With PBEsol on rescaled r2SCAN geometries, we obtain for a freestanding nanowire (growth direction [010], diameter 0.95 nm) of TiSi2 (titanium disilicide) [Fddd] (axes chosen so that a < b < c, 42-atom Ti14Si28 repeat unit) (remark: this method missed its lab check on elements' work functions; partly reconstructed from the ideal cut) a work function of 3.94 eV.

Calculations on a free-standing 1.85 nm thick (100) film of Ag [Fm-3m] (9 atomic layers) with PBEsol on rescaled r2SCAN geometries (remark: this method missed its lab check on elements' work functions) yield a work function of 4.39 eV.

Calculations on a self-supporting film (orientation (111), thickness 1.19 nm) of Au (gold) [Fm-3m] (thickness of 5 atomic planes) with RPBE on rescaled r2SCAN geometries (remark: this method missed its lab check on elements' work functions) yield a work function of 5.02 eV.

Calculations on a free-standing 0.43 nm diameter [2-1-10] nanowire of WC [P-6m2] (4 atoms per repeat, as W2C2) with DFT-r2SCAN (remark: this method missed its lab check on elements' work functions; partly reconstructed from the ideal cut) yield a work function of 4.47 eV.

With r2SCAN+rVV10, we obtain for a coherent epitaxial Pd film on Ag(111) (film thickness of 3 monolayers) a work function of 5.11 eV, a shortest distance from the first layer to substrate Ag of 2.80 Å, a Bader charge per atom of the first layer of -0.07 e, a magnitude of the top layer's Hirshfeld spin moment per atom of 0.42 μB and a top layer's d-band centre relative to the Fermi level of -1.74 eV.

Calculations on a freestanding nanowire (growth direction [110], diameter 1.5 nm) of intermetallic PtAl [P213] (84-atom Al42Pt42 repeat unit) with RPBE on rescaled r2SCAN geometries (remark: this method missed its lab check on elements' work functions) yield a work function of 4.45 eV.

Calculations on surface-bound CH2CHCH2 on the (110) facet of molybdenum (in-plane cell area 1.12 nm²) with rev-vdW-DF2 (remark: a forced packing, past saturation) yield a work function (6.2 per nm²) of 3.88 eV, a mean Bader charge per adsorbate (6.2 per nm²) of -0.65 e, a work function (7.1 per nm²) of 3.69 eV and a mean Bader charge per adsorbate (7.1 per nm²) of -0.59 e.

Calculations on an adlayer of CHC on Ni/Si-terminated NiSi(010) (axes b < a < c) (1.16 nm² cell) with rev-vdW-DF2 yield a work function (0.9 per nm²) of 4.82 eV and a mean Bader charge per adsorbate (0.9 per nm²) of -2.01 e.